Crystal & Symmetry & System & Method & Remark & Result \\
\hline
TaPd2 & Immm & - & r2SCAN & not checked against measurements & Sharvin conductance per unit area through the (001) plane 0.496 ×10¹⁵ S/m²; Sharvin conductance per unit area through the (100) plane 0.921 ×10¹⁵ S/m²; Sharvin conductance per unit area through the (010) plane 0.892 ×10¹⁵ S/m²; Sharvin conductance per unit area through the (110) plane 0.905 ×10¹⁵ S/m²; Sharvin conductance per unit area through the (101) plane 0.906 ×10¹⁵ S/m²; Sharvin conductance per unit area through the (011) plane 0.839 ×10¹⁵ S/m² \\
t-phase ZrO2 (space group P42/nmc) with 12.5 cation% La and 12.5 cation% Ta & - & zero external stress, random alloy modelled by one Zr24La4Ta4O64 SQS & HSE06 & the same calculation in r2SCAN+rVV10 missed its lab check; the tetragonal cell is distorted, and is tetragonal only on average & tr(ε^S)/3 (static, relative) 32.1; lowest principal static dielectric constant at constant strain 21.3; intermediate principal value of the clamped static dielectric tensor 35.6; largest principal static relative permittivity ε^S 39.5 \\
wurtzite-structure GaN containing 8.33 at.% beryllium and 8.33 at.% tin relative to total cations & - & zero external stress, random alloy modelled by one Ga40Be4Sn4N48 SQS, no domain walls & r²SCAN+rVV10 & this method missed its lab check & piezoelectric strain coefficient d33 2.9 pm/V; piezoelectric strain coefficient d31 -1.5 pm/V; piezoelectric strain coefficient d15 -3.2 pm/V; d33,f (clamped film, along c) 2.15 pm/V \\
the 180° domain wall on (10-10) in wurtzite MgTe & - & the zigzag inversion boundary IDB*, at +3% biaxial strain across the polar axis & r²SCAN+rVV10 & not checked against measurements & domain-wall energy 53.8 mJ/m²; domain-wall sideways-motion barrier per unit area (entire wall advancing one step) 123.2 mJ/m²; difference in polarization between the domains on either side of the wall 80.0 μC/cm2 \\
Si-Br bond scission by HF in the halogen-etched Si model cluster SiH(SiH3)2-Br in water & - & 3 additional explicit water molecules, 1 M etchant, direct pathway without adduct formation & ωB97M-V/C-PCM//B3LYP-D4 & this method missed its lab check; in ωB97M-V/SMD it lies below a neighboring minimum, so is no barrier from that side & free energy of activation for Si–F bond formation with Si–Br bond cleavage and 2 hydrogen transfers at 25 °C, measured from the isolated reactants 30.1 kJ/mol \\
non-crystalline In–Ga–Zn oxide with [In]:[Ga]:[Zn] = 2:3:1 & - & In atom (bonded to 6 O; 3.02 Å from the defect) at interstitial H (charge -1; as H on metal; nearest metals Ga at 1.6 Å, Zn at 1.7 Å, Ga at 2.5 Å, Ga at 3.0 Å and In at 3.0 Å) & r2SCAN & such values missed their lab check, which had only other elements; a learned potential made the glass; usually not the lowest form at this charge; includes a lasting rearrangement of the glass & ¹¹⁵In NQCC (C_Q) -153 MHz; electric field gradient asymmetry parameter 0.32 \\
interstitial N in the Cu(100) subsurface & - & areal nitrogen concentration 1.7 nm⁻², lowest-energy configuration with the atom 2.15–4.3 Å below the surface & r²SCAN+rVV10 on rescaled rev-vdW-DF2 geometries & the same calculation in rev-vdW-DF2 missed its lab check on pure metals & energy change on absorbing one nitrogen atom from NH3 gas, leaving 3/2 H2 in the gas phase (negative if energy is released) 2.83 eV; energy relative to adsorbed N 1.54 eV \\
amorphous HfO2 with 6.7 OH per nm² & - & reaction [C4H9S]* + Hf(OtBu)4 → OtBu* + [C4H9S]Hf(OtBu)3 (Hf(OtBu)4 = tetrakis(tert-butoxo)hafnium) at a full inhibitor layer of butanethiol (bound by BuSH + OH* → C4H9S* + H2O; 3.3 per nm²), less one molecule per cell,, 1.19 nm² cell & ωB97M-V//r²SCAN+rVV10 & not checked against measurements; in the adsorbed product the ligand only bridges to the surface; one patch of a glass that a learned potential made & final-state energy with products adsorbed, relative to reactants at infinite separation -0.42 eV \\